Ta10CoIr [C2/m]
functional: r²SCAN+rVV10
electronic DOS in a window of about ±0.4 eV centered on the Fermi energy: 0.682 states/eV per atom
spin polarisation of the electronic states near the Fermi level: 4.36 %
maximum local spin moment: 1.430 Bohr magnetons
ΔE_mix vs. Cmmm Ta₅Ir and Cmmm Ta₅Co: 3.269 meV per atom

Zr5VC6 [P-3m1], on the lattice of Ta5VC6
functional: r²SCAN-L
electronic DOS in a window of about ±0.4 eV centered on the Fermi energy: 0.248 states/eV per atom

Ag₃Au₃O₄ [R3̄m]
functional: DFT-r2SCAN
electronic DOS in a window of about ±0.4 eV centered on the Fermi energy: 0.488 states/eV per atom
maximum phonon frequency at Γ (simulation cell): 599.6 cm^-1
ΔE_mix vs. R3̄m Au₃O₂ and R3̄m Ag₃O₂: -6.595 meV per atom

ordered Hf₀.₅Ti₀.₅Sn₂ [I422]
functional: DFT-r2SCAN
electronic DOS in a window of about ±0.4 eV centered on the Fermi energy: 0.509 states/eV per atom

AuPt₂ [C2/m], in the AuCu₂ lattice
functional: HSE12s
electronic DOS in a window of about ±0.4 eV centered on the Fermi energy: 0.859 states/eV per atom

P₄Si₃ [Fd3̄m]
functional: DFT (LDA)
remark: doubtful
electronic DOS in a window of about ±0.4 eV centered on the Fermi energy: 0.373 states/eV per atom

HfIn₈Ta₃ [I4/mmm]
functional: r²SCAN+SOC
electronic DOS in a window of about ±0.4 eV centered on the Fermi energy: 0.418 states/eV per atom

Bi₂PSbY₄ [P2/m]
functional: WC
electronic DOS in a window of about ±0.4 eV centered on the Fermi energy: 0.203 states/eV per atom